Computed values

Task: estimate the HSE06 hybrid DFT result for TlRbS2 (space group P-6m2).
Answer: a 5.143 Å, c-axis lattice parameter 5.778 Å, ρ 4.440 g/cm^3 and average nearest-neighbour interatomic distance 2.706 Å

Task: estimate the PET-OMat-S (machine-learned potential) result for ZnTi4C2Sb (space group P-6m2) (remark: without LO-TO splitting).
Answer: highest-frequency Γ mode without LO–TO splitting 608 cm^-1

Task: estimate the HISS result for NbTaZn4N6 (space group C2).
Answer: theoretical energy band gap 3.27 eV

Task: estimate the DFT-LDA result for TiHfSi (space group P4/nmm).
Answer: formation energy -0.81 eV atom⁻¹